DFT results

When LiAlSi (F-43m) is calculated with DFT (r2SCAN), the calculated Kane energy at the minimum direct band gap is 8.21 eV.